Cd2SnSe2S2 (space group P1) by HSE06 => average nearest-neighbor distance around S (CN = 3) 2.511 Å
Sn4S2OSe3Te2 (space group Pm) by r²SCAN+rVV10 => average nearest-neighbor distance around S (CN = 3) 2.603 Å, average nearest-neighbor distance around O (CN = 3) 2.245 Å
Mo4S3Te5 (space group Cm) by r²SCAN+rVV10 => average nearest-neighbor distance around S (CN = 3) 2.433 Å
Nb2TiVS2O6 (space group Amm2) by r2SCAN => average nearest-neighbor distance around S (CN = 3) 2.419 Å
Mo3PtSe3STe4 (space group Cm) by r2SCAN => average nearest-neighbor distance around S (CN = 3) 2.391 Å, average nearest-neighbor distance around Se (CN = 3) 2.501 Å
ScBi2Se2S2Cl (space group Cm) by PBEsol => average nearest-neighbor distance around S (CN = 3) 2.633 Å, average nearest-neighbor distance around Se (CN = 3) 2.744 Å
Sn4SeS3Te4 (space group Cm) by r²SCAN+rVV10 => average nearest-neighbor distance around S (CN = 3) 2.609 Å, average nearest-neighbor distance around Se (CN = 3) 2.723 Å
HfTaSeTeS2 (space group Pm) by r²SCAN+rVV10 => average nearest-neighbor distance around S (CN = 3) 2.502 Å
HfNbSeSTe2 (space group P1) by r²SCAN+D3(BJ) => average nearest-neighbor distance around S (CN = 3) 2.490 Å
K2AgAuSeS (space group Cm) by r2SCAN => average nearest-neighbor distance around S (CN = 3) 2.488 Å, average nearest-neighbor distance around Se (CN = 3) 2.639 Å
SnPtTe2S2 (space group P-1) by rev-vdW-DF2 => average nearest-neighbor distance around S (CN = 3) 2.543 Å
Mo2Te3S (space group Cm) by r²SCAN+rVV10 => average nearest-neighbor distance around S (CN = 3) 2.414 Å, average nearest-neighbor distance around Te (CN = 3) 2.723 Å